Simulation summary

[rev-vdW-DF2//r2SCAN+rVV10] amorphous SiO2 surface bearing 4.1 OH groups per nm², HfI4 adsorbed on a full inhibitor layer of trimethoxy(propyl)silane (bound by Si(nPr)(OMe)3 + H* → SiC5H13O2* + CH4O; 2.8 per nm²), less one molecule per cell,, surface cell area 1.45 nm² (remark: not checked against measurements; one patch of a glass that a learned potential made; the slab has a lower form): adsorption energy for molecular (undissociated) adsorption, negative if favourable = -1.10 eV